Simulation summary

HSE06 run on tetragonal CsBF4 in P4/nbm finished: formation enthalpy = -3.16 eV per atom [experiment: CsBF4 (Pnma): formation enthalpy -1887.8 kJ/mol, or -3.261 eV/atom (298 K)]
the RPA on formation and cohesion (on PBE's orbitals) run on Zr2NH in P3m1 finished: formation energy from exact exchange plus RPA correlation (EXX+RPA) = -1.21 eV per atom, atomisation energy per atom within the random phase approximation (RPA) = 5.94 eV per atom
HSE06 run on orthorhombic LiCaBi in Pnma finished: V/N = 26.0 Å^3/atom
r²SCAN run on tetragonal Lu2Mn3Si5 in P4/mnc (remark: the magnetic order is undecided) finished: max. atomic moment = 2.25 Bohr magnetons, net magnetization = 0.13 T, magnitude of the spin polarization at the Fermi level = 12 %, energetic preference for ferromagnetism over the lowest-lying alternative ordering = -44 meV per magnetic atom
PBE run on orthorhombic Mn3GeN in Cmcm finished: formation enthalpy = -0.12 eV per atom
HSE06 run on monoclinic LiAlSiO4 in Pc finished: calculated band gap E_g = 6.93 eV
the RPA on formation and cohesion (on PBEsol's orbitals) run on β-Li3N in P63/mmc finished: formation energy from exact exchange plus RPA correlation (EXX+RPA) = -0.42 eV per atom, atomisation energy per atom within the random phase approximation (RPA) = 2.73 eV per atom [experiment: Li3N (P6/mmm): formation enthalpy -164 kJ/mol]
r2SCAN+U fit to orders run on monoclinic Cd2Mn3O8 in C2/m finished: magnon bandwidth from energy mapping = 28 meV, Curie–Weiss temperature Θ_CW from exchange parameters fitted to magnetic orderings = 94 K, magnon stiffness by total-energy mapping analysis = 14 meV Å²